Simulation summary

DFT-LDA gives Cd4TeS3 (No. 215) an excess enthalpy over a mechanical mixture of F-43m CdS and F-43m CdTe of 30.85 meV per atom.